Computed values

compound  case  functional  strain normal to the (001) plane [%]
cassiterite (tin dioxide)  (001) plane strained biaxially by -0.75%  PBEsol  0.553